DFT results

crystal, system, method, remark, result
single gallium atom substituted into the molybdenum lattice 4.4 Å beneath the (110) face, -, r2SCAN+rVV10 on rescaled rev-vdW-DF2 geometries, the same calculation in rev-vdW-DF2 missed its lab check on pure metals, "substitutional impurity formation energy (μ_Ga set by gaseous GaH3 minus 3/2 H2, μ_Mo by bulk solid Mo) -1.72 eV"
single titanium atom substituted into the palladium lattice 3.9 Å beneath the (100) face, -, rev-vdW-DF2, this method missed its lab check on pure metals, "ΔE_sub (Ti from Ti(s), Pd to Pd(s)) -3.36 eV"
single N-for-Co substitution 0.1 Å under the mixed Co–Si termination of CoSi(100), N relaxes off the site, RPBE on rescaled rev-vdW-DF2 geometries, the same calculation in rev-vdW-DF2 missed its lab check on pure metals; the clean slab may be magnetic, "reaction energy for substituting N for Co, consuming NH3(g) and releasing 3/2 H2(g) and ferromagnetic Co(s) 1.48 eV"
single Ga-for-Si substitution in the terminating Si plane of IrSi(011), axes b < a < c, BEEF-vdW on rescaled rev-vdW-DF2 geometries, the same calculation in rev-vdW-DF2 missed its lab check on pure metals, "substitutional impurity formation energy (μ_Ga set by gaseous GaH3 minus 3/2 H2, μ_Si by bulk solid Si) -1.16 eV; segregation energy E_seg with respect to the same type of site at a depth of 4.5 Å (negative if this site is favoured) -0.77 eV"
substitutional Ag at the W site 3.1 Å below the Si-terminated (112) surface of tetragonal WSi2, -, BEEF-vdW on rescaled rev-vdW-DF2 geometries, the same calculation in rev-vdW-DF2 missed its lab check on pure metals, "ΔE_sub (Ag from Ag(s), W to W(s)) 2.90 eV; segregation energy E_seg with respect to the same type of site at a depth of 5.1 Å (negative if this site is favoured) -0.53 eV"
substitutional Pt on the W site in amorphous WN, mean over sites, r2SCAN, not checked against measurements; a learned potential made the glass, substitutional energy with respect to bulk platinum and bulk tungsten 1.41 eV
"one Pt atom in Ru(10-10) (substitutional site, top surface layer)", -, RPBE on rescaled rev-vdW-DF2 geometries, the same calculation in rev-vdW-DF2 missed its lab check on pure metals, "ΔE_sub (Pt from Pt(s), Ru to Ru(s)) -0.77 eV; segregation energy E_seg with respect to the same type of site at a depth of 4.6 Å (negative if this site is favoured) -0.70 eV"
Al in place of one Si atom in the top plane of the Co/Si-terminated CoSi2(110) surface, -, BEEF-vdW on rescaled rev-vdW-DF2 geometries, the same calculation in rev-vdW-DF2 missed its lab check on pure metals, "ΔE_sub (Al from Al(s), Si to Si(s)) -0.01 eV; segregation energy E_seg with respect to the same type of site at a depth of 3.8 Å (negative if this site is favoured) -0.04 eV"
single Ge-for-Al substitution 4.2 Å under the mixed Al–Ru termination of RuAl(110), -, BEEF-vdW on rescaled rev-vdW-DF2 geometries, the same calculation in rev-vdW-DF2 missed its lab check on pure metals, "ΔE_sub (Ge from Ge(s), Al to Al(s)) 0.57 eV"
I substituting for one Al atom in the top layer of Al/Sc-terminated Al3Sc(111), I relaxes off the site, BEEF-vdW on rescaled rev-vdW-DF2 geometries, the same calculation in rev-vdW-DF2 missed its lab check on pure metals, "I-for-Al substitutional energy with μ(I) = E(HI, gas) − ½E(H2, gas) and μ(Al) = E(solid Al) per atom -0.80 eV; segregation energy E_seg with respect to the same type of site at a depth of 4.9 Å (negative if this site is favoured) -3.16 eV"
substitutional B at the Rh site 4.3 Å below the Al/Rh-terminated RhAl(110) surface, -, r2SCAN+rVV10 on rescaled rev-vdW-DF2 geometries, the same calculation in rev-vdW-DF2 missed its lab check on pure metals, "substitutional impurity formation energy (μ_B set by gaseous BH3 minus 3/2 H2, μ_Rh by bulk solid Rh) 3.83 eV"
single Ir-for-Ti substitution 1.0 Å under the terminating Si plane of C54 TiSi2(111), axes a < b < c, RPBE on rescaled rev-vdW-DF2 geometries, the same calculation in rev-vdW-DF2 missed its lab check on pure metals; the clean surface is partly reconstructed, "ΔE_sub (Ir from Ir(s), Ti to Ti(s)) -0.19 eV; segregation energy E_seg with respect to the same type of site at a depth of 4.7 Å (negative if this site is favoured) -1.09 eV"
single Sn-for-Mo substitution 4.1 Å under the terminating Si plane of Mo3Si(110), -, BEEF-vdW on rescaled rev-vdW-DF2 geometries, the same calculation in rev-vdW-DF2 missed its lab check on pure metals, substitutional defect formation energy with chemical potentials from solid α-Sn and solid Mo 2.90 eV
single S-for-Al substitution 2.1 Å under the mixed Al–Co termination of CoAl(110), -, BEEF-vdW on rescaled rev-vdW-DF2 geometries, the same calculation in rev-vdW-DF2 missed its lab check on pure metals, "substitution energy of S for Al (S referenced to gas-phase H2S minus H2, Al to solid Al) 1.87 eV; segregation energy E_seg with respect to the same type of site at a depth of 4.1 Å (negative if this site is favoured) -0.76 eV"
single Br-for-Nb substitution 0.7 Å under the terminating Si plane of NbSi2(10-12), Br relaxes off the site, BEEF-vdW on rescaled rev-vdW-DF2 geometries, the same calculation in rev-vdW-DF2 missed its lab check on pure metals; a host atom moved far off its site, "Br-for-Nb substitutional energy with μ(Br) = E(HBr, gas) − ½E(H2, gas) and μ(Nb) = E(solid Nb) per atom 0.85 eV"
δ-Ni2Si(100) slab in which one Si atom 0.6 Å below the Ni-terminated surface is replaced by Sn, "axes b < a < c, Sn relaxes off the site", RPBE on rescaled rev-vdW-DF2 geometries, the same calculation in rev-vdW-DF2 missed its lab check on pure metals; the clean slab may be magnetic, substitutional defect formation energy with chemical potentials from solid α-Sn and solid Si 0.45 eV